Calculations on Co2MnN3 (Cc) with r²SCAN yield a density of 5.94 g/cm³, an energy above competing phases of 103 meV/atom, a cohesive energy of 4.61 eV/atom and a states at Fermi level of 0.51 per eV per atom.
Calculations on Pd6Si (Cmcm) with r²SCAN yield a formation energy of -0.3 eV/atom.
With r2SCAN0, we obtain for CsBa2Sr4Ca2H5S6 (I4/mmm) a net magnetic moment of 0.0 μB/atom.
With r²SCAN, we obtain for the orthorhombic CuNZr$_3$(0 1 1) surface (Cmcm) a work function of 3.5 eV.